First-principles data

[HSE06] alpha-quartz silicon(IV) oxide (No. 154), silicon-site germanium adjacent to a native oxygen interstitial (Ge_Si–Oᵢ), lowest-energy configuration for each charge state (remark: the supercell may bias an open shell's anisotropy; not checked against measurements): formation energy shift per percent of tensile biaxial (001) strain, q = -1, at EF = EV = -43 meV/%, dE_f/dε for uniaxial stress ∥ [100] (ε > 0 in tension, q = -1, EF = E_VBM, min. over orientations) = -34 meV/%, formation energy change per unit tensile strain under [100] uniaxial stress, highest value over orientations, q = -1, EF at the valence band maximum = -9 meV/%
[ωB97X-D3(BJ)] gas-phase reaction MoH2Cp2 + TiCl₄ → MoHCp2Cl + TiHCl₃: Ti–H internuclear separation for the new bond in the second-listed product = 1.65 Å, MBO of the newly formed Ti–H bond in product 2 = 0.97, Hirshfeld charge on Ti in the second product = 0.44 e